Calculated properties

When BaLaMg2 (space group P4/mmm) is calculated with r2SCAN, the bulk modulus B0 is 23 GPa.
When Sc2Te (space group Immm) is calculated with r2SCAN, the bulk modulus B0 is 68 GPa.
When Rh4Pd2In2C (space group P4/mmm) is calculated with r2SCAN, the bulk modulus B0 is 194 GPa.
When CaAgAsO4 (space group Cmcm) is calculated with r2SCAN, the bulk modulus B0 is 96 GPa.
We ran r2SCAN on SrBON (space group P2_1/c) and found that its bulk modulus B0 is 85 GPa.
We ran r2SCAN on Ca2BiSbO6 (space group R-3) and found that its bulk modulus B0 is 131 GPa.
We ran r2SCAN on Pd6CuGa2 (space group P42/mnm) and found that its bulk modulus B0 is 176 GPa.
We ran r2SCAN+rVV10 on Nb2TeSe8 (space group I422) and found that its bulk modulus B0 is 28 GPa.